crystal & space group & system & functional & remark & result \\
\hline
a-SiO$_{2}$ (4.1 Si-CH$_{3}$/nm²) & - & surface Si atom (bonded to 2 O and C, and to Cl of the adsorbate; 1.9 Å below the adsorbate-free surface's top heavy atom) beside reacted atomic Cl (bonded to the surface, from which CH3 came loose), coverage 0.69 per nm² & r2SCAN on r2SCAN+rVV10 geometries & one small patch, and a learned potential made the glass; other products may be lower & Bader charge of Si (ground state) 3.05 e; Bader charge of Si (with the core hole, counting its charge) 2.77 e \\
beta-Si$_{3}$N$_{4}$ (0001) (clean surface) & - & surface Si atom (bonded to 3 N, and to Cl of the adsorbate; 0.1 Å below the adsorbate-free surface's top heavy atom; one of 3 alike) beside the adsorbed product of the step HfCl3* → HfCl2* + Cl* (earlier: HfCl4 dissociates at its bond to Cl), coverage 0.67 per nm² & r2SCAN on r2SCAN+rVV10 geometries & the surface is metastable, as it has a lower form; the product may have lower forms & Bader charge of Si (ground state) 3.03 e; Bader charge of Si (with the core hole, counting its charge) 2.83 e; range of the initial-state Si 2p3/2 shifts over the like atoms (highest less lowest) 0.28 eV \\
pristine C54 TiSi$_{2}$(001) & - & surface Si atom (bonded to H, Si and 4 Ti; level with the adsorbate-free surface's top heavy atom) beside reacted H2S (split into SH (on Si and Ti) and H (on Si and Ti)), coverage 0.64 per nm² & r2SCAN on r2SCAN+rVV10 geometries & the thin slab distorts; the surface is metastable, as it has a lower form; other products may be lower & Bader charge of Si (ground state) 0.01 e; Bader charge of Si (with the core hole, counting its charge) -0.63 e \\
4H-SiC & P63mc & N on C's site next to interstitial O, 4H polytype, charge +1, on the C site with 4 Si at 1.88 to 1.90 Å & r²SCAN & - & Bader charge of Si (mean over 2 atoms 3.1 Å from the defect's centre) 2.75 e; Bader charge of C (mean over 2 atoms 3.2 Å from the defect's centre) -2.72 e; Bader charge of C (mean over 2 atoms 3.6 Å from the defect's centre) -2.74 e; Bader charge of Si (one atom 3.9 Å from the defect's centre) 2.74 e \\
bare Si(100), with buckled dimers (p(2×2)) & - & surface Si atom (bonded to 3 Si, and to O of the adsorbate; 1.4 Å below the adsorbate-free surface's top heavy atom) beside reacted N2O (split into N2 (with no bond to the surface) and O (on Si)), coverage 0.85 per nm² & r2SCAN on r2SCAN+rVV10 geometries & other products may be lower & Bader charge of Si (ground state) 0.72 e; Bader charge of Si (with the core hole, counting its charge) -0.30 e \\
clean NiSi(010) slab (Miller indices referred to the Pnma cell with b shortest) & - & surface Si atom (bonded to 4 Ni and Si, and to F of the adsorbate; 0.1 Å above the adsorbate-free surface's top heavy atom; one of 3 alike) beside reacted ClF3 (split into Cl (on Si) and 3 × F (on Si)), coverage 0.89 per nm² & r2SCAN on r2SCAN+rVV10 geometries & the thin slab distorts; the surface is metastable, as it has a lower form; other products may be lower & Bader charge of Si (ground state) 1.08 e; Bader charge of Si (with the core hole, counting its charge) 0.43 e \\
hydroxyl-covered (0001) face of alpha-Al$_{2}$O$_{3}$ bearing 15.3 bridged OH groups per square nanometre & - & Si atom (in C8H11O2Si; bonded to 2 O and C, and to O of the surface) of the adsorbed product of the step O-H* + SiPh(OMe)3 → O-SiPh(OMe)2* + MeOH, coverage 0.73 per nm² & r2SCAN on r2SCAN+rVV10 geometries & the product may have lower forms & Bader charge of Si (ground state) 3.11 e; Bader charge of Si (with the core hole, counting its charge) 2.99 e; adsorbate's gain of Bader electrons with the core hole (which overstates the charge transfer) 0.27 \\
bare monoclinic-phase ZrO$_{2}$ ($\bar{1}$11) substrate & - & Si atom (in ClH2Si; bonded to 2 H and Cl, and to O of the surface) of reacted SiH2Cl2 (split into ClH2Si (on O and Zr) and Cl (on Zr)), coverage 0.75 per nm² & r2SCAN on r2SCAN+rVV10 geometries & other products may be lower & Bader charge of Si (ground state) 2.83 e; Bader charge of Si (with the core hole, counting its charge) 2.28 e; adsorbate's gain of Bader electrons with the core hole (which overstates the charge transfer) 0.32 \\